Calculated properties

We ran r2SCAN on monoclinic ordered Si0.5Ge0.25Sn0.25 [No. 8] (-1% uniaxial strain along [010]) and found that its lattice constant a is 14.75 Å, its lattice constant b is 4.041 Å, its lattice constant c is 6.717 Å, its density is 4.133 g/cm³, its mean distance to the nearest neighbour is 2.439 Å and its shortest distance from Si to its first shell of neighbours is 2.364 Å.